DFT results

Q: What does r²SCAN+rVV10 give for Ca<sub>3</sub>PbPo<sub>4</sub> (space group Pmmm)?
A: The electron density of states mass is 0.61 m_e, the effective density of conduction states at 300 K is 1.2e+19 per cm³, the distance to the next conduction band is 0.58 eV, the hole mass is 0.17 m_e, the hole density of states mass is 0.63 m_e and the effective density of valence states at 300 K is 1.2e+19 per cm³.

Q: What does DFT-r2SCAN give for Tl<sub>3</sub>ReClF<sub>6</sub> (space group P4/mbm)?
A: The electron density of states mass is 0.67 m_e, the effective density of conduction states at 300 K is 1.4e+19 per cm³, the distance to the next conduction band of its spin is 0.00 eV, the distance to the conduction bottom of the other spin is 0.04 eV, the hole mass is 37 m_e and the hole density of states mass is 19 m_e.